Computed values

r2SCAN gives Mn3Sb (I4/mmm) a density of 7.41 g/cc, a cohesive energy per atom of 3.13 eV per atom and a total density of states (TDOS) at E_F of 0.458 per eV per atom.
r2SCAN+U predicts that BaFe2Nb2O12Pb3 (P4_2nm) has a density of 7.70 g/cc.
r2SCAN predicts that O6Pt3W (R-3) has a density of 12.24 g/cc, a ΔE vs. competing phases of 253 meV atom⁻¹ and a cohesive energy per atom of 5.18 eV per atom.
Experiment gives MgWO4 (P2/c) a density of 6.89 g/cm³. r2SCAN+U gives MgWO4 (C2/m) a density of 5.93 g/cc and a ΔE vs. competing phases of 38 meV atom⁻¹.